DFT results

[r2SCAN+rVV10] Sr₂Sn(Se₄)(OH)₆·6H₂O [P-1]: mean Bader basin volume (Sr) = 16.5 Å³, mean Bader basin volume (Sn) = 9.9 Å³, mean Bader basin volume (O) = 16.4 Å³, mean Bader basin volume (H) = 2.3 Å³, mean Bader basin volume (Se) = 31.7 Å³
[r²SCAN] Ti₆CoN [P-1]: mean Bader basin volume (Ti) = 13.7 Å³, mean Bader basin volume (Co) = 23.0 Å³, mean Bader basin volume (N) = 11.1 Å³
[r²SCAN] La3Ga5 [Cmcm]: mean Bader basin volume (La) = 24.7 Å³, mean Bader basin volume (Ga) = 25.1 Å³
[r²SCAN] PrPt₂B₂C [I4/mmm]: mean Bader basin volume (Pr) = 17.9 Å³, mean Bader basin volume (Pt) = 18.4 Å³, mean Bader basin volume (B) = 5.2 Å³, mean Bader basin volume (C) = 15.1 Å³
[r²SCAN] MgIrZn2 [Fm-3m]: mean Bader basin volume (Mg) = 5.2 Å³, mean Bader basin volume (Ir) = 24.4 Å³, mean Bader basin volume (Zn) = 14.0 Å³
[r²SCAN] Ag8SeF6 [R-3]: mean Bader basin volume (Ag) = 18.5 Å³, mean Bader basin volume (Se) = 20.3 Å³, mean Bader basin volume (F) = 12.9 Å³
[r²SCAN] Ca₃(PO₄)₂ [P2₁/c]: mean Bader basin volume (Ca) = 13.2 Å³, mean Bader basin volume (P) = 2.8 Å³, mean Bader basin volume (O) = 18.5 Å³
[r²SCAN] Sc2HfZn8 [C2/m]: mean Bader basin volume (Sc) = 11.3 Å³, mean Bader basin volume (Hf) = 17.1 Å³, mean Bader basin volume (Zn) = 17.2 Å³
[r2SCAN+rVV10] Y2Te2Se [Ibam]: mean Bader basin volume (Y) = 16.4 Å³, mean Bader basin volume (Te) = 44.0 Å³, mean Bader basin volume (Se) = 31.7 Å³
[r²SCAN] MgAgZn [Immm]: mean Bader basin volume (Mg) = 6.4 Å³, mean Bader basin volume (Ag) = 25.6 Å³, mean Bader basin volume (Zn) = 19.7 Å³
[r2SCAN+rVV10] C12H12N2O8U [P-1]: mean Bader basin volume (N) = 15.2 Å³, mean Bader basin volume (H) = 4.5 Å³, mean Bader basin volume (U) = 14.4 Å³, mean Bader basin volume (C) = 8.9 Å³, mean Bader basin volume (O) = 16.5 Å³
[r2SCAN+rVV10] C₈H₆ClNO₃ [P4₃]: mean Bader basin volume (C) = 8.1 Å³, mean Bader basin volume (H) = 5.3 Å³, mean Bader basin volume (O) = 16.2 Å³, mean Bader basin volume (N) = 21.9 Å³, mean Bader basin volume (Cl) = 31.3 Å³